Calculated properties

formula & space group & case & theory & remark & d$_{min}$(Ge–first shell) [Å] & d$_{max}$ from Ge to its first coordination shell [Å] \\
\hline
ordered W$_{0.75}$Mo$_{0.25}$Ge$_{0.25}$Si$_{1.75}$ & Cm, no. 8 & - & r²SCAN & - & 2.598 & 2.673 \\
Pt4Ge3Si3 & Pm & - & GGA-PBEsol & - & 2.416 & 2.903 \\
monoclinic CoGe & C2/m & - & GGA-PBE & - & 2.379 & 2.524 \\
PbGeO2 & Cm & - & rev-vdW-DF2 & - & 1.902 & 1.977 \\
ordered Sn$_{0.5}$Ge$_{0.5}$S$_{0.5}$Se$_{1.5}$ & Pm, no. 6 & - & PBE+D3(BJ) & - & 2.473 & 2.613 \\
magnesium germanium nitride & P3m1, no. 156 & uniaxial [0001] strain of -0.8% & GGA-PBE & doubtful & 1.784 & 1.784 \\
GeSi$_2$N$_4$ & P2$_1$/m, no. 11 & - & GGA-PBE & - & 1.831 & 1.866 \\
ordered GeSe$_{0.8}$Te$_{0.2}$ & C2/m, no. 12 & at 1.5 GPa & r²SCAN & doubtful & 2.712 & 2.911 \\
ordered GeS$_{0.5}$Te$_{0.5}$ & Cm, no. 8 & - & LDA & - & 2.489 & 3.084 \\
Sn$_3$PbGe$_4$Si$_4$ & Cm, no. 8 & - & r²SCAN & - & 2.385 & 2.662 \\
ordered NiGe$_{0.5}$Si$_{0.5}$ & P2$_1$/m, no. 11 & - & GGA-PBEsol & - & 2.328 & 2.776 \\
SnGeSiSe$_6$ & P2, no. 3 & - & GGA-PBEsol & - & 2.377 & 2.416 \\
Ni$_5$Ge$_3$ & C2/c, no. 15 & - & GGA-PBEsol & - & 2.331 & 2.704 \\
ordered Sn$_{0.5}$GeSi$_{1.5}$N$_4$ & Pm, no. 6 & - & GGA-PBE & - & 1.825 & 1.884 \\
PtNiGe$_2$ & P2$_1$/m, no. 11 & - & GGA-PBE & - & 2.358 & 2.866 \\
W3GeSi5 & Cm & - & GGA-PBEsol & - & 2.628 & 2.659 \\
HfTi3Si2Ge2 & Pm & - & r²SCAN & - & 2.571 & 2.988 \\
ordered ZnGe$_{0.5}$Si$_{0.5}$N$_2$ & Pc, no. 7 & - & GGA-PBEsol & - & 1.843 & 1.866 \\
NbTi$_3$Si$_2$Ge$_2$ & Pm, no. 6 & - & GGA-PBE & - & 2.640 & 2.961 \\
ordered Ge$_{0.5}$Si$_{0.5}$O$_2$ & P2$_1$, no. 4 & - & GGA-PBEsol & - & 1.742 & 1.755 \\
GeSi9 & Cm & - & GGA-PBEsol & - & 2.386 & 2.398 \\